Simulation summary

According to DFT-HSE06, a (110)-oriented SnAu2 surface in I4/mmm, No. 139 (d_slab = 13.1 Å) (remark: doubtful: it includes the strain energy of another functional's geometry) has a surface energy of 0.4 J/m2.

According to DFT-r2SCAN, a Si dopant on a C site (Si_C) in GaNbTiC in P-6m2, No. 187 (dopant: Si, 25%) has a density of states within about 0.4 eV of the Fermi level of 0.435 states/eV per atom.

According to r2SCAN0, Ni2Ba6SiO7 in P1, No. 1 (intermediate defect pair) has a theoretical widest gap near the Fermi level of 1.988 eV, a theoretical gap between filled and empty levels of 1.988 eV, a net spin moment of the cell of 6 μB and a largest spin moment on one atom of 1.640 μB.

At the DFT-PBEsol level, a (11-20)-oriented AuTa4C2As surface in P-6m2, No. 187 (d_slab = 4.8 Å) shows a work function of 4.2 eV.

At the r2SCAN+rVV10 level, Ni4TiZr3Ge4 in P-43m, No. 215 shows a volume of 16 Å³/atom.

According to DFT-PBEsol, an As dopant on a Si site (As_Si) (9-fold site) in Nb5Si3 in Fmmm, No. 69 (substitution level 1/12) has a substitution energy of 0.5 eV.

According to SevenNet-0 (machine-learned potential), an Al dopant on a Sc site (Al_Sc) in ZrAgScSe4 in Imma, No. 74 (substitution level 1/4) has a substitution energy of 2.2 eV.

According to MS-PBEl, a (10-10)-oriented TlHf2C MAX phase surface (d_slab = 14.3 Å) has a work function of 3.5 eV.